Computed values

According to r²SCAN + T-matrix and Boltzmann transport, Y on Si's site in 3C-SiC (F-43m) (charge +1, 2 unpaired electrons, no free-carrier scattering, 1e20 defects/cm³) (remark: this method missed its lab check on dopants that give free carriers; leaves out scattering by the defect's spin or reorientation; may not be converged in the phonon mesh) has a lattice thermal conductivity at 300 K with defect scattering from the mass difference only of 240 W/m·K.
At the PBEsol (partly with r²SCAN force constants) + T-matrix and Boltzmann transport level, a Pd_Zn center in zinc oxide ZnO (orientation-averaged, defect charge +1, spin moment 3 μ_B, neglecting scattering by free electrons and holes) (remark: the same calculation in r2SCAN missed its lab check on dopants that give free carriers; the defect's scattering is probably a little low; leaves out scattering by the defect's spin or reorientation) shows a phonon thermal conductivity at 300 K and a defect density of 1 × 10¹⁷ cm⁻³ of 46.3 W/m·K, a phonon thermal conductivity at 300 K and a defect density of 1 × 10¹⁸ cm⁻³ of 45.8 W/m·K, a κ_L at 300 K with 1 × 10¹⁹ defects/cm³ of 42.2 W/m·K, a lattice contribution to the thermal conductivity at 300 K with 1 × 10²⁰ defects per cm³ of 30.2 W/m·K and a lattice thermal conductivity at 300 K for a defect concentration of 1 × 10²¹ cm⁻³ of 13.9 W/m·K.
At the r²SCAN + T-matrix and Boltzmann transport level, a Co_B center in c-BN (neutral charge state, spin magnetic moment 2 μ_B) (remark: this method missed its lab check; leaves out scattering by the defect's spin or reorientation; rough, as its electronic state depends on the k-points; the force constants are rough) shows a phonon thermal conductivity at 300 K and a defect density of 1 × 10¹⁷ cm⁻³ of 810 W/m·K, a phonon thermal conductivity at 300 K and a defect density of 1 × 10¹⁸ cm⁻³ of 777 W/m·K, a κ_L at 300 K with 1 × 10¹⁹ defects/cm³ of 611 W/m·K and a lattice contribution to the thermal conductivity at 300 K with 1 × 10²⁰ defects per cm³ of 286 W/m·K.
At the HSE06 (partly with r²SCAN force constants) + T-matrix and Boltzmann transport level, a P_i center in cubic In2O3 (q = +5, without phonon-carrier scattering) (remark: the same calculation in r2SCAN missed its lab check on dopants that give free carriers; the defect's scattering is probably a little low; rough, as an atom is too loosely held to be harmonic) shows a phonon thermal conductivity at 300 K and a defect density of 1 × 10¹⁷ cm⁻³ of 12.7 W/m·K, a phonon thermal conductivity at 300 K and a defect density of 1 × 10¹⁸ cm⁻³ of 12.3 W/m·K, a κ_L at 300 K with 1 × 10¹⁹ defects/cm³ of 9.99 W/m·K and a lattice contribution to the thermal conductivity at 300 K with 1 × 10²⁰ defects per cm³ of 5.30 W/m·K.
According to PBEsol (partly with r²SCAN force constants) + T-matrix and Boltzmann transport, a S_O center in β-Ga2O3 (C2/m) (O site of threefold coordination with two octahedrally coordinated Ga neighbors, +2 charge state, S displaced off the site, without free-carrier scattering, defect density 1×10^20 cm^-3, orientation-averaged) (remark: the same calculation in r2SCAN missed its lab check on dopants that give free carriers; the defect's scattering is probably a little low) has a 300 K lattice thermal conductivity with phonon MFPs boundary-limited to 20 nm of 4.80 W/m·K, a 300 K lattice thermal conductivity with phonon MFPs boundary-limited to 100 nm of 7.37 W/m·K and a 300 K lattice thermal conductivity with phonon MFPs boundary-limited to 1000 nm of 11.0 W/m·K.
At the PBEsol (partly with r²SCAN force constants) + T-matrix and Boltzmann transport level, a B_Se center in zinc selenide ZnSe (charge state -1, 2 unpaired electrons, free-carrier scattering neglected, defect concentration 1 × 10²⁰ cm⁻³) (remark: the same calculation in r2SCAN missed its lab check on dopants that give free carriers; the defect's scattering is probably a little low; leaves out scattering by the defect's spin or reorientation; from a small supercell, whose images affect the defect strongly) shows a 300 K lattice thermal conductivity with phonon MFPs boundary-limited to 20 nm of 3.22 W/m·K, a 300 K lattice thermal conductivity with phonon MFPs boundary-limited to 100 nm of 6.03 W/m·K and a 300 K lattice thermal conductivity with phonon MFPs boundary-limited to 1000 nm of 10.2 W/m·K.
At the HSE06 (partly with r²SCAN force constants) + T-matrix and Boltzmann transport level, a Mg_i center in cubic diamond (C) (q = -2, without phonon-carrier scattering) (remark: the same calculation in r2SCAN missed its lab check on dopants that give free carriers; from a small supercell, whose images affect the defect strongly) shows a phonon thermal conductivity at 300 K and a defect density of 1 × 10¹⁷ cm⁻³ of 2580 W/m·K, a phonon thermal conductivity at 300 K and a defect density of 1 × 10¹⁸ cm⁻³ of 2320 W/m·K, a κ_L at 300 K with 1 × 10¹⁹ defects/cm³ of 1370 W/m·K and a lattice contribution to the thermal conductivity at 300 K with 1 × 10²⁰ defects per cm³ of 504 W/m·K.
At the r²SCAN + T-matrix and Boltzmann transport level, a Si_i center in rhombohedral zinc indium gallium oxide ZnInGaO4 (R3m) (ordered structure, charge state +4, phonon-carrier scattering neglected, directionally averaged) (remark: this method missed its lab check on dopants that give free carriers; the defect's scattering is probably a little low; the real, disordered material conducts heat much less well; rough, as an atom is too loosely held to be harmonic; its structure depends on the supercell's size) shows a phonon thermal conductivity at 300 K and a defect density of 1 × 10¹⁷ cm⁻³ of 23.9 W/m·K, a phonon thermal conductivity at 300 K and a defect density of 1 × 10¹⁸ cm⁻³ of 23.1 W/m·K, a κ_L at 300 K with 1 × 10¹⁹ defects/cm³ of 19.1 W/m·K and a lattice contribution to the thermal conductivity at 300 K with 1 × 10²⁰ defects per cm³ of 9.80 W/m·K.
At the r²SCAN + T-matrix and Boltzmann transport level, a Co_Sn center in rutile O2Sn (P42/mnm) (charge-neutral paramagnetic centers with 1 unpaired electron, N_def = 1×10^20 cm^-3) (remark: this method missed its lab check; leaves out scattering by the defect's spin or reorientation) shows a lattice thermal conductivity perpendicular to the c axis at 300 K of 34.7 W/m·K and a phonon thermal conductivity parallel to the c-axis at T = 300 K of 48.7 W/m·K.
At the HSE06 (partly with r²SCAN force constants) + T-matrix and Boltzmann transport level, a Pt_Al center in aluminum nitride AlN (q = +1, S = 2/2, n_def = 1×10²⁰ cm⁻³, without phonon–carrier scattering, orientational average) (remark: the same calculation in r2SCAN missed its lab check on dopants that give free carriers; the defect's scattering is probably a little low; leaves out scattering by the defect's spin or reorientation) shows a 300 K lattice thermal conductivity with phonon MFPs boundary-limited to 20 nm of 27.9 W/m·K, a 300 K lattice thermal conductivity with phonon MFPs boundary-limited to 100 nm of 55.5 W/m·K and a 300 K lattice thermal conductivity with phonon MFPs boundary-limited to 1000 nm of 79.8 W/m·K.
At the HSE06 (partly with r²SCAN force constants) + T-matrix and Boltzmann transport level, a P_Si center in beta-N4Si3 (P63/m) (q = -3, P relaxed off-site to a vacancy–interstitial-like geometry, no electron–phonon scattering, defect density 1e20 cm⁻³, isotropic average) (remark: the same calculation in r2SCAN missed its lab check on dopants that give free carriers; may not be converged in the phonon mesh; this method makes the pure crystal's conductivity far too high) shows a lattice thermal conductivity at 300 K with defect scattering from the mass difference only of 203 W/m·K.
According to HSE06 (partly with r²SCAN force constants) + T-matrix and Boltzmann transport, a Mg_i center in monoclinic HfO2 (P21/c) (1 × 10²⁰ defects per cm³ in the +2 charge state, phonon-carrier scattering not included, axes chosen so that a < b < c) (remark: the same calculation in r2SCAN missed its lab check on dopants that give free carriers; the defect's scattering is probably a little low; the host's anharmonic force constants fit less well than usual) has a lattice contribution to the thermal conductivity parallel to a at 300 K of 11.1 W/m·K, a κ_ph (∥ b, T = 300 K) of 11.5 W/m·K and a lattice thermal conductivity perpendicular to the ab plane at 300 K of 9.52 W/m·K.